[r²SCAN+rVV10] m-HfO2 (001) slab in vacuum (P21/c, 6 cation layers), ε∥ = -1.5% (biaxial), no surface passivation (remark: not checked against measurements): average Bader charge per cation in cation layer 1 from each surface, both sides averaged = 2.58 e, average Bader charge per cation in cation layer 2 from each surface, both sides averaged = 2.64 e, average Bader charge per cation in cation layer 3 from each surface, both sides averaged = 2.65 e
[r²SCAN+rVV10] freestanding (110)-oriented ZrO2 thin film 8 cation layers thick, cut from the ferroelectric orthorhombic Pca2_1 phase, polar c axis, +1.5% in-plane biaxial strain, unpassivated (remark: not checked against measurements): average Bader charge per cation in cation layer 1 from each surface, both sides averaged = 2.59 e, average Bader charge per cation in cation layer 2 from each surface, both sides averaged = 2.67 e, average Bader charge per cation in cation layer 3 from each surface, both sides averaged = 2.68 e, average Bader charge per cation in cation layer 4 from each surface, both sides averaged = 2.68 e